First-principles data

r2SCAN gives KLi(N3)2 in C2/m, #12 a density of 1.86 g/cc, a formation energy with respect to competing phases of 84 meV per atom and a cohesive energy of the solid of 4.01 eV atom⁻¹.
PBE gives Zr2CuIn5 in I4/mmm a density of 8.03 g/cc, a formation energy with respect to competing phases of 31 meV per atom, a cohesive energy of the solid of 3.63 eV atom⁻¹ and a N(EF) of 0.31 per eV per atom.
Experimentally, PtBr4 (Pbca) has a cohesive energy of 2.43 eV per atom (heats of formation). r2SCAN+rVV10 predicts that platinic bromide in I-43m, #217 has a density of 6.18 g/cc, a formation energy with respect to competing phases of 91 meV per atom and a cohesive energy of the solid of 2.64 eV atom⁻¹.
r2SCAN predicts that Ba2SnTcO6 in P4/mmm has a density of 7.16 g/cc, a formation energy with respect to competing phases of 11 meV per atom and a cohesive energy of the solid of 5.49 eV atom⁻¹.
r2SCAN gives La2ZnSi2 in P63/mmc, #194 a density of 5.16 g/cc, a formation energy with respect to competing phases of 91 meV per atom, a cohesive energy of the solid of 4.40 eV atom⁻¹ and a N(EF) of 0.42 per eV per atom.
r2SCAN gives Li12LaMg16 in I-43m, #217 a density of 1.57 g/cc, a cohesive energy of the solid of 1.74 eV atom⁻¹ and a N(EF) of 0.365 per eV per atom.
As measured, CoF3 (hexagonal, R-3c) has a density of 3.88 g/cm³. r2SCAN+U gives cobaltic fluoride in C2/c, #15 a density of 4.01 g/cc.
r2SCAN+rVV10 gives NaNi2S2 in I4/mmm, #139 a density of 4.25 g/cc, a formation energy with respect to competing phases of 61 meV per atom, a cohesive energy of the solid of 4.06 eV atom⁻¹ and a N(EF) of 0.56 per eV per atom.
r2SCAN+rVV10 gives CaNiSi in P4/nmm, #129 a density of 3.87 g/cc, a formation energy with respect to competing phases of 12 meV per atom, a cohesive energy of the solid of 4.56 eV atom⁻¹ and a N(EF) of 0.64 per eV per atom.
PBE gives ScVIr2 in I4/mmm, #139 a density of 12.86 g/cc, a formation energy with respect to competing phases of 234 meV per atom, a cohesive energy of the solid of 6.58 eV atom⁻¹ and a N(EF) of 1.06 per eV per atom.
PBE gives CaYb2WO6 in P21/c a density of 8.45 g/cc, a formation energy with respect to competing phases of 31 meV per atom and a cohesive energy of the solid of 6.03 eV atom⁻¹.
r2SCAN predicts that Ca4LaSbTe4 in I4/m, #87 has a density of 4.65 g/cc, a formation energy with respect to competing phases of 33 meV per atom and a cohesive energy of the solid of 4.20 eV atom⁻¹.